Computed values

Calculations on a tungsten-for-dysprosium substitution in C-type Dy2O3 (lattice site of multiplicity 8 and Wyckoff letter a, bonded to 6 O, bond lengths averaging 2.28 Å) with DD-RSH-CAM yield a nearest-neighbour W–O distance, charge state 0 of 2.17 Å, a W off-site displacement, q = 0 of 0.00 Å, a nearest-neighbour W–O distance, charge state -1 of 2.16 Å and a W off-site displacement, q = -1 of 0.11 Å. Calculations on the tungsten interstitial in α-Al2O3 (space group R-3c) with r²SCAN yield a nearest-neighbour W–O distance, charge state +6 of 1.79 Å, a nearest-neighbour W–O distance, charge state +2 of 2.08 Å, a nearest-neighbour W–O distance, charge state +1 of 2.13 Å, a nearest-neighbour W–O distance, charge state 0 of 2.19 Å and a nearest-neighbour W–O distance, charge state -2 of 2.18 Å. With HSE06, we obtain for the tungsten interstitial in wurtzite BeO (remark: this charge state isn't settled) a nearest-neighbour W–O distance, charge state +5 of 1.80 Å, a nearest-neighbour W–O distance, charge state +4 of 1.92 Å, a nearest-neighbour W–O distance, charge state +3 of 1.99 Å, a nearest-neighbour W–O distance, charge state +2 of 2.03 Å, a nearest-neighbour W–O distance, charge state +1 of 2.07 Å and a nearest-neighbour W–Be distance, charge state 0 of 2.08 Å. With HSE06, we obtain for a tungsten-for-titanium substitution in rutile (TiO2) a nearest-neighbour W–O distance, charge state +2 of 1.89 Å, a W off-site displacement, q = +2 of 0.01 Å, a nearest-neighbour W–O distance, charge state +1 of 1.91 Å, a W off-site displacement, q = +1 of 0.01 Å, a nearest-neighbour W–O distance, charge state 0 of 1.90 Å and a W off-site displacement, q = 0 of 0.00 Å. Calculations on W on Sn's site in alpha-SnO (space group P4/nmm) with r²SCAN+rVV10 yield a nearest-neighbour W–O distance, charge state +2 of 1.90 Å and a W off-site displacement, q = +2 of 0.47 Å. Calculations on a tungsten-for-gallium substitution in α-Ga2O3 with HSE06 yield a nearest-neighbour W–O distance, charge state +3 of 1.82 Å, a W off-site displacement, q = +3 of 0.06 Å, a nearest-neighbour W–O distance, charge state +2 of 1.82 Å, a W off-site displacement, q = +2 of 0.07 Å, a nearest-neighbour W–O distance, charge state +1 of 1.97 Å and a W off-site displacement, q = +1 of 0.07 Å. With HSE06, we obtain for the tungsten interstitial in ferroelectric LiTaO3 (space group R3c) a nearest-neighbour W–O distance, charge state +1 of 2.10 Å and a nearest-neighbour W–O distance, charge state 0 of 2.14 Å. Calculations on the tungsten interstitial in rhombohedral LiNbO3 (space group R3c) with DD-RSH-CAM (remark: the guest may have taken a host atom's site) yield a nearest-neighbour W–O distance, charge state +6 of 1.81 Å, a nearest-neighbour W–O distance, charge state +5 of 1.82 Å and a nearest-neighbour W–O distance, charge state +3 of 2.09 Å.